First-principles data

SnSiO4 in Cmmm, (010) surface, 6.5 Å film by PBE0@PBE -> electron affinity 5.35 eV
arsenic nitride (AsN) in Cmc21, No. 36, atomically thin sheet, 2 monolayers by HSE06@PBE -> electron affinity 3.08 eV
tetragonal hafnium oxide, (100)-oriented surface, film thickness 10.8 Å by HSE06@PBE -> electron affinity 1.55 eV; vs experimental value: HfO2 (phase not stated): electron affinity = 2.5 eV
barium diselenide (BaSe2) in C2/c, No. 15, (010)-oriented surface, film thickness 7.2 Å by r2SCAN+D3(BJ) -> electron affinity 2.87 eV
calcium sulfate (CaSO4) in F-43m, No. 216, (110)-oriented surface, film thickness 9.0 Å by DFT (PBEsol) -> electron affinity 2.44 eV
rock-salt cesium chloride, (001)-oriented surface, film thickness 7.1 Å by DFT (PBE) -> electron affinity 1.14 eV
3R-molybdenum diselenide, atomically thin sheet, 3 monolayers by PBE+D3(BJ) (remark: doubtful) -> electron affinity 4.07 eV
ScSbSeTe2, atomically thin sheet by optB88-vdW (remark: doubtful) -> electron affinity 4.85 eV
InCl in Cmcm, (001) surface, 20.3 Å film by DFT (r2SCAN) -> electron affinity 3.23 eV
yttrium hafnate (Y2Hf2O7) in C2/m, No. 12, (010)-oriented surface, film thickness 14.1 Å by HSE03 -> electron affinity 1.74 eV
Hf3S5Se, atomically thin sheet by DFT-LDA -> electron affinity 5.38 eV
low quartz (silica), (0001)-oriented surface, film thickness 9.1 Å by DFT-LDA -> electron affinity 5.02 eV; vs experimental value: SiO2 (phase not stated): electron affinity = 0.9 eV
CdHgSeTe in R3m, No. 160, (11-20)-oriented surface, film thickness 8.9 Å by DFT (PBEsol) -> electron affinity 4.46 eV
Ga2AlAs2Sb in P3m1, (11-20) surface, 8.2 Å film by DFT (r2SCAN) -> electron affinity 3.98 eV
Cs2HF in R-3m, No. 166, (11-20)-oriented surface, film thickness 8.8 Å by PBEsol+D3(BJ) -> electron affinity 0.68 eV
c-boron phosphide, (110)-oriented surface, film thickness 6.4 Å by AM05 -> electron affinity 5.09 eV